First-principles data

According to r²SCAN ΔSCF on r²SCAN+rVV10 geometries, a V atom (in Cl2OV; bonded to O and 2 Cl, and to N of the surface) of the adsorbed product of the step N-H* + VOCl3 → N-VOCl2* + HCl on (0001) face of beta-Si3N4 bearing 6.0 NH2 and 6.0 NH species per square nanometre (coverage 0.67 × 10¹⁴ cm⁻²) (remark: its lab check passed, but had no case like this; its calibration, in a metal, may not carry over; the product may have lower forms; less sure, as electrons probably drifted into a level that the hole pulls down; less sure for a transition metal in a compound) has a core-level V 2p3/2 binding energy (from the vacuum level of the adsorbate-free surface, calibrated to one measured line) of 520.26 eV.